DFT results

When Mo3Cr3Ge2 (space group R32) is calculated with GGA-PBE, the electronic density of states near the Fermi level (within about 0.2 eV) is 0.679 states/eV per atom.
When Ga4N2PAs (space group P3m1, no. 156) (+0.75% [0001] uniaxial strain) is calculated with PW91, the electronic density of states near the Fermi level (within about 0.2 eV) is 0.076 states/eV per atom.
When β-magnesium chloride ((0001)-plane biaxial strain: +1.5%) is calculated with rVV10, the orientationally averaged effective hole mass (harmonic average) is 1.133 mₑ, the total energy per atom referenced to zero strain is 2.605 meV atom⁻¹ and the mean biaxial stress (tension positive) is 1.218 GPa.
When NaZnHBr2 (space group Pmmm, no. 47) is calculated with SevenNet-0 (machine-learned potential), the lowest zone-center optical phonon frequency (negative if imaginary) is -60.98 cm^-1.
When an ultrathin sheet of ZrMo2O8 (zirconium molybdate) (both in-plane lattice constants changed by +2%) is calculated with r²SCAN, the electron affinity χ is 5.5 eV.
We ran GGA-PBEsol on Na6ZnSn2 (space group C2/m, no. 12) ((010)-plane biaxial strain: -0.8%) and found that its electronic density of states near the Fermi level (within about 0.2 eV) is 0.102 states/eV per atom.
We ran GGA-PBEsol on an ultrathin sheet of BiInSe3 (both in-plane lattice constants changed by +3%) (remark: doubtful) and found that its ionization potential (IP) is 5.9 eV.
When In2AlP3 (space group P3m1) (-1.6% uniaxial strain along [0001]) is calculated with GGA-PBE, the lattice constant a is 4.114 Å, the unit-cell edge length c is 9.896 Å, the ρ is 4.001 g/cm³, the average nearest-neighbour interatomic distance is 2.464 Å, the minimum first-shell distance around In is 2.534 Å and the first-shell In bond distance (max.) is 2.563 Å.
When PbMnO3 (lead manganite) (space group P6_3/mmc, no. 194) is calculated with PET-OMat-S (machine-learned potential) (remark: without LO-TO splitting), the maximum zone-center phonon frequency (no LO-TO splitting) is 647 cm^-1.
When InBN2 (space group Pmmn, no. 59) is calculated with r2SCAN+rVV10, the calculated min. direct gap is 0.849 eV.
When Zn3S2Se (space group Cc, no. 9) (uniaxially strained by -2.4% along [100], zero transverse strain) is calculated with LDA, the total energy per atom referenced to zero strain is 5.580 meV atom⁻¹ and the uniaxial stress (tension positive) is -3.471 GPa.
When Sn2Si3Ge5 (space group I-4m2, no. 119) (uniaxially strained by -2.4% along [110], zero transverse strain) is calculated with SevenNet-l3i5 (machine-learned potential), the total energy per atom referenced to zero strain is 4.607 meV atom⁻¹ and the uniaxial stress (tension positive) is -2.525 GPa.